1. Pt2Fe3Si2 (C2/m): SevenNet-0 (machine-learned potential) formation energy from the elements -0.42 eV/atom
2. Ti5VC3N3 (Pm), neutral N vacancy (next to 5 Ti and 1 V), 24-atom cell: OFR2 density of electronic states g(E) within roughly 0.4 eV on either side of the Fermi level 0.369 states/eV per atom
3. C<sub>3</sub>Si<sub>4</sub>Sn (R3m, No. 160): r2SCAN density of electronic states g(E) within roughly 0.2 eV on either side of the Fermi level 0.112 states/eV per atom
4. Ge<sub>3</sub>O<sub>2</sub>Sc<sub>4</sub>Y<sub>2</sub> (I4/mmm, No. 139), neutral Ge monovacancy (8-fold site), pure-element reservoirs, 33-atom supercell: PBEsol E<sub>f</sub> 3.71 eV